Calculated properties

C9RuTa17 [R3m, #160] | LDA | average DOS within approximately ±0.4 eV of the Fermi level: 0.357 states/eV per atom
AlCu2Ni3 [P-3, #147], neutral V_Al center, 36 atoms/cell | PBEsol | average DOS within approximately ±0.4 eV of the Fermi level: 1.031 states/eV per atom | spin polarization ratio near the Fermi energy: -16.73 % | total spin moment per cell: 3.018 μ_B | largest local magnetic moment (spin contribution): 0.251 μ_B
AlScTiZr [P4/nmm, #129] | HSE06 | average DOS within approximately ±0.4 eV of the Fermi level: 0.723 states/eV per atom
Ca2CuP2Pd [P-6m2, #187], Zr_Ca center, 1 of 18 replaced | r²SCAN+SOC (remark: doubtful) | average DOS within approximately ±0.4 eV of the Fermi level: 0.239 states/eV per atom